hexagonal Ti in P63/mmc, hexagonal, He_i diffusion, highest TS for 2D diffusion in the (001) plane, He coordination: 3 Ti | r2SCAN | closest He-Ti contact 1.90 Å | distance between the He atom and the closest Ti site of the perfect lattice 1.70 Å | jump length of He 1.82 Å